hexagonal WN2 (space group P6_3/mmc) by PW91 -> theoretical minimum direct band gap 1.707 eV
cubic Ga3AlN4 (space group P-43m), +1.6% (001) biaxial strain by GFN1-xTB (tight binding) (remark: without LO-TO splitting) -> top zone-centre optical mode 464 cm^-1
trigonal ZnAl2 (space group P-3m1) by vdW-DF2 (remark: doubtful: the k-mesh, or the interpolation on it, may be too coarse) -> electronic density of states near the Fermi level (within about 0.2 eV) 0.355 states/eV per atom
AuAlO3 (space group C2/c) by SevenNet-l3i5 (machine-learned potential) -> mean atomic volume 11.9 A^3/atom
orthorhombic InAs (space group Immm) by PBE+rVV10L -> electronic density of states near the Fermi level (within about 0.4 eV) 0.529 states/eV per atom
rhombohedral GaInNSb (space group R3m) by LDA (remark: doubtful) -> average vF 10.16 10⁵ m/s
orthorhombic PtCuAl4 (space group Cmmm) by PBE -> enthalpy of formation -0.33 eV per atom
LaFe3O6 (space group P3m1) by PBEsol (remark: not the ground state; doubtful) -> electronic density of states near the Fermi level (within about 0.2 eV) 0.508 states/eV per atom
trigonal SbBP2 (space group P3m1), under 4.5 GPa pressure by LDA -> electronic density of states near the Fermi level (within about 0.4 eV) 0.296 states/eV per atom
tetragonal SrCuO2 by PBEsol -> Debye temperature ΘD from the average sound velocity 486.9 K
InI, nanosheet by PBE -> direction-averaged hole mass mh (harmonic mean) 0.288 m_e, mean in-plane stiffness (2D Young's modulus) 13.16 N/m
monoclinic MoSSe (space group Cm), under 1.5 GPa pressure by PET-OMAD-S+D3(BJ) (machine-learned potential) -> mean atomic volume 17.1 A^3/atom